HSE06 predicts that Hf2MnRh [P4/mmm] (+1.6% uniaxial strain along [110], other dimensions held) has an electronic density of states near the Fermi level (within about 0.2 eV) of 0.228 states/eV per atom, an E_strained − E_unstrained of 4.005 meV atom⁻¹ and a uniaxial stress (+ tensile, − compressive) of 4.858 GPa.